Calculated properties

Q: What does r2SCAN on r2SCAN+rVV10 geometries give for a free-standing (-111) film of 6 cation layers cut from monoclinic (P21/c) ZrO2 (bare, doped with 2 Nd for Zr and 1 O vacancy per 44 Å² cell, dopants in the second cation layer) (remark: not checked against measurements; includes a move of the O vacancy to the surface)?
A: The Nd incorporation energy from hexagonal Nd<sub>2</sub>O<sub>3</sub> with monoclinic ZrO<sub>2</sub> formed is 0.355 eV per Nd and the doping-induced shift of the dopant-side vacuum level relative to the far-side vacuum level is -0.17 eV.